Calculated properties

Crystal	Space group	System	Functional	Result
Lu<sub>2</sub>Zr<sub>2</sub>O<sub>7</sub>	C2/m, No. 12	negative charge carriers (e⁻)	HSE06 + SOC	Seebeck coefficient at room temperature and a carrier concentration of 1e+18 cm⁻³ -402 μV K⁻¹; Seebeck coefficient at room temperature and a carrier concentration of 1e+19 cm⁻³ -212 μV K⁻¹; Seebeck coefficient at room temperature and a carrier concentration of 1e+20 cm⁻³ -68 μV K⁻¹
MnH₂C₆O₄S	C2/c	-	r2SCAN+rVV10	vibrational free energy at 50 K 147 meV/atom; vibrational free energy at 100 K 145 meV/atom; vibrational free energy at 200 K 138 meV/atom; vibrational free energy at 298 K 127 meV/atom; vibrational free energy at 600 K 66 meV/atom; vibrational free energy at 1000 K -58 meV/atom